Computed values

| Formula | Space group | Case | Functional | Result |
|---|---|---|---|---|
| NbMoIr2Al4 | P-4m2, No. 115 | - | PBEsol | N(E) within ~0.2 eV of EF 0.647 states/eV per atom; Voigt–Reuss–Hill shear modulus 55.21 GPa; modulus of elasticity (Hill average) 147.8 GPa; c11 163.5 GPa; c12 137.5 GPa; c13 133.7 GPa |
| SnGeSi | P-3m1, No. 164 | +5.4% [11-20]/[1-100] shear strain | r²SCAN | N(E) within ~0.2 eV of EF 0.042 states/eV per atom; strain energy per atom 10.47 meV atom⁻¹; shear stress σs 2.391 GPa |
| TaMoVCrC2 | P4mm, No. 99 | - | r²SCAN | N(E) within ~0.2 eV of EF 0.500 states/eV per atom |
| CuAu | P6/mmm | - | r²SCAN | N(E) within ~0.2 eV of EF 0.308 states/eV per atom |
| TiMo5IrAg | Pmm2, No. 25 | - | PBEsol | N(E) within ~0.2 eV of EF 1.091 states/eV per atom; Voigt–Reuss–Hill shear modulus 80.83 GPa; modulus of elasticity (Hill average) 218.8 GPa; Poisson's ratio (Hill) 0.354; polycrystalline longitudinal elastic wave velocity vl 5.641 km/s; transverse elastic wave velocity in the polycrystal 2.684 km/s |
| LaTaAs2 | R-3m, No. 166 | lattice fixed to that of LaHfAs2 | HSE06 | N(E) within ~0.2 eV of EF 0.340 states/eV per atom; average band velocity magnitude at EF 4.593 10⁵ m/s |
| CaLaMg4 | Immm, No. 71 | - | HSE06 | N(E) within ~0.2 eV of EF 0.839 states/eV per atom |
| Ti3Co2Ir3 | P-62m, No. 189 | [0001] axis strained uniaxially by -3.6% | optB88-vdW | N(E) within ~0.2 eV of EF 0.986 states/eV per atom |
| Pd3Al | P6_3/mmc, No. 194 | lattice fixed to that of Ag3Al | r²SCAN | N(E) within ~0.2 eV of EF 0.777 states/eV per atom |
| Ta2WN3 | Amm2 | - | HSE06 | N(E) within ~0.2 eV of EF 0.296 states/eV per atom |
| BaLaNi2Sb2 | P-3m1, No. 164 | - | PBEsol | N(E) within ~0.2 eV of EF 0.716 states/eV per atom |
| TaNb3Mo4 | Pmmm | -0.8% uniaxial strain along [010] | HSE06 | N(E) within ~0.2 eV of EF 0.519 states/eV per atom; strain energy per atom 0.284 meV atom⁻¹; uniaxial stress (+ tensile, − compressive) -0.916 GPa |
| Ru2CuAl3 | Cmmm | - | HSE06 | N(E) within ~0.2 eV of EF 0.224 states/eV per atom |
| Cs2Mg4Se3S | Amm2, No. 38 | - | r²SCAN | N(E) within ~0.2 eV of EF 0.255 states/eV per atom |
| Sr2CaAl | P4mm, No. 99 | - | HISS | N(E) within ~0.2 eV of EF 0.647 states/eV per atom; Voigt–Reuss–Hill shear modulus 14.00 GPa; modulus of elasticity (Hill average) 33.80 GPa; c11 38.63 GPa; c12 7.08 GPa; c13 13.65 GPa |
| HfWS2Se2 | C2/m, No. 12 | lattice fixed to that of HfTiS2Se2 | r2SCAN+rVV10 | N(E) within ~0.2 eV of EF 0.641 states/eV per atom |
| MgRhAl | P-62m, No. 189 | - | r²SCAN | N(E) within ~0.2 eV of EF 0.351 states/eV per atom |
| TiTe | Pnma, No. 62 | - | PBEsol+SOC | N(E) within ~0.2 eV of EF 0.739 states/eV per atom |
| BaNi2P4 | Immm, No. 71 | - | AM05 | N(E) within ~0.2 eV of EF 0.329 states/eV per atom |
| TiMo2Al | F-43m | - | TPSS | N(E) within ~0.2 eV of EF 1.068 states/eV per atom; average band velocity magnitude at EF 2.458 10⁵ m/s |
| CaY2InS | P4/mmm, No. 123 | lattice fixed to that of CaLa2InS | r²SCAN | N(E) within ~0.2 eV of EF 0.546 states/eV per atom |
| NbCuZn | Cmcm, No. 63 | - | BEEF-vdW | N(E) within ~0.2 eV of EF 0.715 states/eV per atom |
| RuPdGaAl | F-43m, No. 216 | - | r2SCAN+D3(BJ)-ATM | N(E) within ~0.2 eV of EF 0.357 states/eV per atom; average band velocity magnitude at EF 4.937 10⁵ m/s |
| CrGeS2 | R-3m, No. 166 | lattice fixed to that of CrSnS2 | LDA | N(E) within ~0.2 eV of EF 0.630 states/eV per atom; average band velocity magnitude at EF 3.258 10⁵ m/s; spin polarisation of the electronic states near the Fermi level 77.27 %; maximum spin magnetic moment on a single atom 2.749 μ_B |
| Ti4Fe | I4/m, No. 87 | external pressure of 3 GPa | HSE06 | N(E) within ~0.2 eV of EF 0.839 states/eV per atom |
| InAl3NSb3 | R3m, No. 160 | - | r2SCAN+rVV10 | N(E) within ~0.2 eV of EF 0.101 states/eV per atom |
| CaAgZnSi2 | I-4m2, No. 119 | - | HSE06 | N(E) within ~0.2 eV of EF 0.152 states/eV per atom; Voigt–Reuss–Hill shear modulus 49.67 GPa; modulus of elasticity (Hill average) 122.8 GPa; c11 138.8 GPa; c12 37.00 GPa; c13 48.39 GPa |
| Al2AsSb | R-3m, No. 166 | - | HSE06 | N(E) within ~0.2 eV of EF 0.295 states/eV per atom; average band velocity magnitude at EF 10.03 10⁵ m/s |
| Ba2P | I4_1/amd, No. 141 | lattice fixed to that of Sr2P | PBEsol | N(E) within ~0.2 eV of EF 0.682 states/eV per atom; Drude plasma energy ħω_p averaged over directions 2.437 eV; intraband plasma frequency ωp (E ∥ ab) 2.676 eV; unscreened plasma frequency along c 1.867 eV; directionally averaged resistivity–mean free path product 32.86 10⁻¹⁶ Ω m²; bulk resistivity × MFP, basal plane 27.52 10⁻¹⁶ Ω m² |
| Nb5Mo3 | P4/mmm, No. 123 | external pressure of 1.5 GPa | WC | N(E) within ~0.2 eV of EF 0.760 states/eV per atom |
| WO2 | Fm-3m, No. 225 | - | mBEEF | N(E) within ~0.2 eV of EF 1.532 states/eV per atom; average band velocity magnitude at EF 1.948 10⁵ m/s |
| YAuAgAl | F-43m, No. 216 | - | optB86b-vdW | N(E) within ~0.2 eV of EF 0.392 states/eV per atom; average band velocity magnitude at EF 6.865 10⁵ m/s |